Computed values

LAK on r2SCAN geometries predicts that a Zn atom (neighbours O at 1.97, 1.98, 1.98 and 2.00 Å; nearest metal Zn at 2.79 Å; 3.03 Å from the defect) at interstitial H (charge 0; as H on metal; nearest metals Zn at 1.7 Å, Zn at 1.7 Å, Ga at 2.9 Å, Zn at 3.0 Å and Zn at 3.1 Å) in amorphous gallium zinc oxide with an atomic Ga:Zn ratio of 1:5 (remark: a learned potential made the glass; the structure isn't a minimum in HSE06; the isotropic part lacks core polarization; this form is never the stable one in HSE06) has an A_iso(⁶⁷Zn) of -10.0 MHz, a smallest-magnitude ⁶⁷Zn A-tensor principal component of -8.6 MHz, a ⁶⁷Zn hyperfine coupling A_yy (intermediate-magnitude principal value) of -9.7 MHz and a ⁶⁷Zn HFC tensor principal value of greatest magnitude of -11.8 MHz. HSE06 on r2SCAN geometries gives a Zn atom (neighbours O at 1.88, 1.99 and 2.02 Å; nearest metal Ga at 2.84 Å; 1.96 Å from the defect) at an O vacancy (charge +1; the missing O was bonded to 1 Ga and 3 Zn; nearest metals Ga at 1.6 Å, Zn at 2.0 Å, Zn at 2.7 Å, Zn at 2.8 Å and Ga at 3.6 Å) in amorphous InGaZnO4 (remark: not checked against measurements; a learned potential made the glass; the isotropic part lacks core polarization; this form is never the stable one in HSE06) an A_iso(⁶⁷Zn) of 46.4 MHz, a smallest-magnitude ⁶⁷Zn A-tensor principal component of 37.1 MHz, a ⁶⁷Zn hyperfine coupling A_yy (intermediate-magnitude principal value) of 40.9 MHz and a ⁶⁷Zn HFC tensor principal value of greatest magnitude of 61.1 MHz. LAK on r2SCAN geometries gives a Zn atom (neighbours O at 1.85, 1.91 and 2.02 Å; H at 1.76 Å; nearest metal Zn at 2.85 Å; 1.76 Å from the defect) at interstitial H (charge 0; as H on metal; nearest metals Zn at 1.8 Å, Zn at 1.8 Å, Ga at 2.4 Å, Ga at 2.7 Å and Zn at 3.0 Å) in amorphous In-Ga-Zn-O (In:Ga:Zn = 1:3:6) (remark: a learned potential made the glass; the structure isn't a minimum in HSE06; the isotropic part lacks core polarization; this form is never the stable one in HSE06) an A_iso(⁶⁷Zn) of -46.8 MHz, a smallest-magnitude ⁶⁷Zn A-tensor principal component of -30.0 MHz, a ⁶⁷Zn hyperfine coupling A_yy (intermediate-magnitude principal value) of -48.7 MHz and a ⁶⁷Zn HFC tensor principal value of greatest magnitude of -61.8 MHz. DFT-r2SCAN predicts that a Zn atom (neighbours O at 1.87, 1.90 and 1.93 Å; nearest metal Ga at 2.86 Å; 1.94 Å from the defect) at an O vacancy (charge +1; the missing O was bonded to 2 In and 2 Zn; nearest metals Zn at 1.9 Å, In at 2.0 Å, In at 2.5 Å, Zn at 3.0 Å and Ga at 3.4 Å) in amorphous In-Ga-Zn-O (In:Ga:Zn = 1:1:2) (remark: not checked against measurements; a learned potential made the glass; the isotropic part lacks core polarization; this form is never the stable one in HSE06) has an A_iso(⁶⁷Zn) of 25.2 MHz, a smallest-magnitude ⁶⁷Zn A-tensor principal component of 18.4 MHz, a ⁶⁷Zn hyperfine coupling A_yy (intermediate-magnitude principal value) of 20.1 MHz and a ⁶⁷Zn HFC tensor principal value of greatest magnitude of 36.9 MHz. LAK on r2SCAN geometries predicts that a Zn atom (neighbours O at 1.94, 1.97, 1.97 and 2.04 Å; nearest metal Zn at 2.97 Å; 2.79 Å from the defect) at interstitial H (charge 0; as H on metal; nearest metals Zn at 1.8 Å, Zn at 1.9 Å, Zn at 2.2 Å, Zn at 2.6 Å and Zn at 2.8 Å) in amorphous gallium zinc oxide with an atomic Ga:Zn ratio of 1:1 (remark: a learned potential made the glass; the structure isn't a minimum in HSE06; the isotropic part lacks core polarization; this form is never the stable one in HSE06) has an A_iso(⁶⁷Zn) of -7.0 MHz, a smallest-magnitude ⁶⁷Zn A-tensor principal component of -6.2 MHz, a ⁶⁷Zn hyperfine coupling A_yy (intermediate-magnitude principal value) of -7.0 MHz and a ⁶⁷Zn HFC tensor principal value of greatest magnitude of -7.8 MHz. LAK on r2SCAN geometries gives a Zn atom (neighbours O at 1.88, 1.92, 2.02 and 2.08 Å; H at 1.74 Å; nearest metal Zn at 2.71 Å; 1.74 Å from the defect) at interstitial H (charge 0; as H on metal; nearest metals Zn at 1.7 Å, Zn at 2.0 Å, In at 3.1 Å, Ga at 3.1 Å and Zn at 3.3 Å) in amorphous In-Ga-Zn-O (In:Ga:Zn = 2:1:2) (remark: a learned potential made the glass; the structure isn't a minimum in HSE06; the isotropic part lacks core polarization; this form is never the stable one in HSE06) an A_iso(⁶⁷Zn) of -53.6 MHz, a smallest-magnitude ⁶⁷Zn A-tensor principal component of -41.1 MHz, a ⁶⁷Zn hyperfine coupling A_yy (intermediate-magnitude principal value) of -44.5 MHz and a ⁶⁷Zn HFC tensor principal value of greatest magnitude of -75.2 MHz. LAK on r2SCAN geometries predicts that a Zn atom (neighbours O at 1.97, 1.97, 1.98, 2.17 and 2.27 Å; nearest metal Zn at 2.99 Å; 2.39 Å from the defect) at interstitial H (charge 0; as H on metal; nearest metals Zn at 1.7 Å, Zn at 2.4 Å, In at 2.8 Å, In at 3.1 Å and Zn at 3.2 Å) in amorphous indium zinc oxide with an atomic In:Zn ratio of 2:1 (remark: a learned potential made the glass; the structure isn't a minimum in HSE06; the isotropic part lacks core polarization; this form is never the stable one in HSE06) has an A_iso(⁶⁷Zn) of -12.6 MHz, a smallest-magnitude ⁶⁷Zn A-tensor principal component of -11.6 MHz, a ⁶⁷Zn hyperfine coupling A_yy (intermediate-magnitude principal value) of -12.9 MHz and a ⁶⁷Zn HFC tensor principal value of greatest magnitude of -13.2 MHz. LAK on r2SCAN geometries gives a Zn atom (neighbours O at 1.94, 1.98, 2.05, 2.22 and 2.27 Å; nearest metal Ga at 3.12 Å; 3.34 Å from the defect) at an O vacancy holding one H (charge 0; as H on metal; the missing O was bonded to 2 Ga and 1 Zn; nearest metals Ga at 1.6 Å, Ga at 1.8 Å, Zn at 2.1 Å, Ga at 3.2 Å and Ga at 3.3 Å) in amorphous gallium zinc oxide with an atomic Ga:Zn ratio of 2:1 (remark: not checked against measurements; a learned potential made the glass; the isotropic part lacks core polarization; this form is never the stable one in HSE06) an A_iso(⁶⁷Zn) of 13.3 MHz, a smallest-magnitude ⁶⁷Zn A-tensor principal component of 11.9 MHz, a ⁶⁷Zn hyperfine coupling A_yy (intermediate-magnitude principal value) of 12.5 MHz and a ⁶⁷Zn HFC tensor principal value of greatest magnitude of 15.4 MHz. HSE06 on r2SCAN geometries predicts that a Zn atom (neighbours O at 1.97, 2.02, 2.03 and 2.03 Å; nearest metal Zn at 2.69 Å; 5.11 Å from the defect) at an O vacancy (charge +1; the missing O was bonded to 1 In and 3 Zn; nearest metals Zn at 1.9 Å, Zn at 2.0 Å, Zn at 2.1 Å, In at 2.2 Å and Zn at 3.1 Å) in amorphous indium zinc oxide with an atomic In:Zn ratio of 1:3 (remark: not checked against measurements; a learned potential made the glass; it may ionize in a larger cell; the isotropic part lacks core polarization; this form is never the stable one in HSE06) has an A_iso(⁶⁷Zn) of 9.7 MHz, a smallest-magnitude ⁶⁷Zn A-tensor principal component of 9.3 MHz, a ⁶⁷Zn hyperfine coupling A_yy (intermediate-magnitude principal value) of 9.4 MHz and a ⁶⁷Zn HFC tensor principal value of greatest magnitude of 10.5 MHz. LAK on r2SCAN geometries predicts that a Zn atom (neighbours O at 1.90, 1.91 and 2.06 Å; nearest metal Zn at 2.86 Å; 1.9 Å from the defect) at an O vacancy (charge +1; the missing O was bonded to 1 In and 2 Zn; nearest metals Zn at 1.9 Å, In at 2.0 Å, Zn at 2.9 Å, Zn at 3.3 Å and Zn at 3.4 Å) in amorphous indium zinc oxide with an atomic In:Zn ratio of 1:2 (remark: not checked against measurements; a learned potential made the glass; it may ionize in a larger cell; the isotropic part lacks core polarization; this form is never the stable one in HSE06) has an A_iso(⁶⁷Zn) of 96.0 MHz, a smallest-magnitude ⁶⁷Zn A-tensor principal component of 87.0 MHz, a ⁶⁷Zn hyperfine coupling A_yy (intermediate-magnitude principal value) of 93.0 MHz and a ⁶⁷Zn HFC tensor principal value of greatest magnitude of 108 MHz. LAK on r2SCAN geometries gives a Zn atom (neighbours O at 1.93, 1.97 and 2.03 Å; nearest metal Zn at 2.78 Å; 1.8 Å from the defect) at an O vacancy (charge +1; the missing O was bonded to 4 Zn; nearest metals Zn at 1.8 Å, Zn at 2.2 Å, Zn at 2.2 Å, Zn at 2.5 Å and Zn at 3.3 Å) in amorphous gallium zinc oxide with an atomic Ga:Zn ratio of 1:2 (remark: not checked against measurements; a learned potential made the glass; it may ionize in a larger cell; the isotropic part lacks core polarization; this form is never the stable one in HSE06) an A_iso(⁶⁷Zn) of 190 MHz, a smallest-magnitude ⁶⁷Zn A-tensor principal component of 183 MHz, a ⁶⁷Zn hyperfine coupling A_yy (intermediate-magnitude principal value) of 186 MHz and a ⁶⁷Zn HFC tensor principal value of greatest magnitude of 201 MHz. LAK on r2SCAN geometries gives a Zn atom (neighbours O at 1.98, 2.00, 2.01, 2.08 and 2.47 Å; H at 1.70 Å; nearest metal Zn at 2.89 Å; 1.7 Å from the defect) at interstitial H (charge 0; as H on metal; nearest metals Zn at 1.7 Å, In at 2.1 Å, In at 2.4 Å, In at 3.0 Å and In at 3.3 Å) in amorphous In-Zn oxide (In:Zn = 1:1) (remark: a learned potential made the glass; the structure isn't a minimum in HSE06; the isotropic part lacks core polarization; this form is never the stable one in HSE06) an A_iso(⁶⁷Zn) of -63.0 MHz, a smallest-magnitude ⁶⁷Zn A-tensor principal component of -48.1 MHz, a ⁶⁷Zn hyperfine coupling A_yy (intermediate-magnitude principal value) of -54.4 MHz and a ⁶⁷Zn HFC tensor principal value of greatest magnitude of -86.6 MHz. LAK on r2SCAN geometries predicts that a Zn atom (neighbours O at 1.92, 2.02, 2.05 and 2.43 Å; H at 1.70 Å; nearest metal Ga at 3.13 Å; 1.7 Å from the defect) at interstitial H (charge 0; as H on metal; nearest metals Zn at 1.7 Å, Ga at 2.5 Å, Ga at 2.8 Å, Ga at 2.9 Å and In at 2.9 Å) in amorphous In-Ga-Zn oxide (In:Ga:Zn = 1:2:1) (remark: a learned potential made the glass; the isotropic part lacks core polarization; this form is never the stable one in HSE06) has an A_iso(⁶⁷Zn) of 18.5 MHz, a smallest-magnitude ⁶⁷Zn A-tensor principal component of 5.2 MHz, a ⁶⁷Zn hyperfine coupling A_yy (intermediate-magnitude principal value) of 6.0 MHz and a ⁶⁷Zn HFC tensor principal value of greatest magnitude of 44.2 MHz. DFT-r2SCAN predicts that a Zn atom (neighbours O at 1.95, 1.98 and 2.08 Å; nearest metal Zn at 2.77 Å; 1.77 Å from the defect) with the most spin in its sphere at an O vacancy (charge +1; the missing O was bonded to 1 In, 1 Ga and 2 Zn; nearest metals Zn at 1.8 Å, Zn at 1.8 Å, In at 2.6 Å, Ga at 2.9 Å and Zn at 3.5 Å) in amorphous In-Ga-Zn-O (In:Ga:Zn = 5:1:6) (remark: not checked against measurements; a learned potential made the glass; it may ionize in a larger cell; the isotropic part lacks core polarization; this form is never the stable one in HSE06) has an A_iso(⁶⁷Zn) of 257 MHz, a smallest-magnitude ⁶⁷Zn A-tensor principal component of 247 MHz, a ⁶⁷Zn hyperfine coupling A_yy (intermediate-magnitude principal value) of 250 MHz and a ⁶⁷Zn HFC tensor principal value of greatest magnitude of 274 MHz. HSE06 on r2SCAN geometries gives a Zn atom (neighbours O at 1.93, 1.93, 1.94 and 2.05 Å; H at 1.69 Å; nearest metal Zn at 2.74 Å; 1.69 Å from the defect) at interstitial H (charge 0; as H on metal; nearest metals Zn at 1.7 Å, In at 2.1 Å, Zn at 2.6 Å, In at 2.8 Å and In at 3.0 Å) in amorphous In-Ga-Zn-O (In:Ga:Zn = 2:1:1) (remark: a learned potential made the glass; the structure isn't a minimum in HSE06; the isotropic part lacks core polarization; this form is never the stable one in HSE06) an A_iso(⁶⁷Zn) of -48.4 MHz, a smallest-magnitude ⁶⁷Zn A-tensor principal component of -30.2 MHz, a ⁶⁷Zn hyperfine coupling A_yy (intermediate-magnitude principal value) of -45.9 MHz and a ⁶⁷Zn HFC tensor principal value of greatest magnitude of -69.1 MHz. LAK on r2SCAN geometries predicts that a Zn atom (neighbours O at 1.88, 1.95, 2.03 and 2.05 Å; nearest metal Zn at 2.79 Å; 4.51 Å from the defect) at an O vacancy (charge +1; the missing O was bonded to 3 Ga; nearest metals Ga at 1.7 Å, Ga at 1.7 Å, Zn at 3.1 Å, Ga at 3.3 Å and Zn at 3.3 Å) in amorphous In-Ga-Zn-O (In:Ga:Zn = 1:3:2) (remark: not checked against measurements; a learned potential made the glass; the isotropic part lacks core polarization; this form is never the stable one in HSE06) has an A_iso(⁶⁷Zn) of 9.2 MHz, a smallest-magnitude ⁶⁷Zn A-tensor principal component of 8.1 MHz, a ⁶⁷Zn hyperfine coupling A_yy (intermediate-magnitude principal value) of 8.4 MHz and a ⁶⁷Zn HFC tensor principal value of greatest magnitude of 11.2 MHz.